Computed values

| formula | symmetry | method | remark | result |
|---|---|---|---|---|
| Ru$_2$Si$_3$ | P6$_3$/mmc, no. 194 | HSE06 | - | lowest Γ-point phonon frequency excluding acoustic modes (imaginary reported as negative) 91.33 cm-1 |
| HfZrTa$_2$V$_4$Ge$_4$ | I4mm, no. 107 | LDA | - | theoretical VBM–CBM gap 0.00 eV |
| PdSb$_2$ | Pnnm, no. 58 | r2SCAN | - | longest Sb bond length in the first coordination shell 2.871 angstrom |
| BeCd5Te6 | R3 | PBEsol | without LO-TO splitting | top zone-centre optical mode 402 cm-1 |